When Mg5ZnGa6 (space group Immm) is calculated with SevenNet-l3i5 (machine-learned potential), the lowest q = 0 optical phonon frequency ν_opt (minus sign if imaginary) is 31.71 cm-1.

We ran BLYP on Ba4Ir2AlGa (space group No. 6) (remark: doubtful: it includes the strain energy of another functional's geometry) and found that its mixing energy relative to Ba2IrAl and Ba2IrGa in the R3m structure is -1.927 meV atom⁻¹.

We ran PET-OMAD-S (machine-learned potential) on Pd6In5Sn3 (space group No. 8) and found that its volume is 20.6 Å3/atom.

When the (1 0 0) facet of MnPdP (space group No. 129) (3.6-Å-thick slab) is calculated with PBEsol+SOC (remark: doubtful), the electronic density of states near the Fermi level (within about 0.2 eV) is 0.596 states/eV per atom.

We ran DFT-PBEsol on TiMo3Si2C6 (space group No. 156) and found that its electronic density of states near the Fermi level (within about 0.4 eV) is 0.423 states/eV per atom.

We ran DFT-r2SCAN on a film, in (110) orientation, of MoIr (roughly 10 Å in thickness, a {100} face of the cubic parent, outermost iridium substituted with rhodium) and found that its work function Φ is 4.39 eV.

When Cd2Ta2O7 (space group C2/m) is calculated with DFT-PBEsol, the formation enthalpy is -2.23 eV per atom.

We ran DFT-PBEsol on TiCo2P2 (space group No. 139) (remark: doubtful: it relaxed to a cell whose proportions differ from the given one's by over 8%) and found that its total magnetic moment per atom is 0.16 μB/atom.

We ran DFT-PBEsol on Cu_Pd in Ba4PdP2 (space group No. 122) (1/4 substitution) and found that its theoretical largest gap near E_F is 0.436 eV and its theoretical E_gap (HOMO-LUMO) is 0.000 eV.

When the (101) surface of KGaPo2 (space group I4/mcm) (11.0 Å film) is calculated with DFT-r2SCAN, the CBM depth below vacuum is 3.46 eV.

We ran DFT-HSE06 on Rh6Al6SiGe2 (space group R-3) and found that its formation enthalpy is -0.91 eV per atom.

We ran DFT-PBEsol on Mn_Fe (site 3 of 3) in Fe6CoPt (space group No. 123) (dopant: Mn, 8.33%) and found that its electronic density of states near the Fermi level (within about 0.4 eV) is 0.887 states/eV per atom, its spin polarization P close to the Fermi level is -18.64 %, its cell spin magnetic moment is 35.9 μB and its largest local magnetic moment (spin contribution) is 2.651 μB.